Calculations on SiC (P-6m2) with PBE+D3 (remark: doubtful: it includes the strain energy of another functional's geometry) yield an energy relative to the Cm structure of 420.6 meV/atom.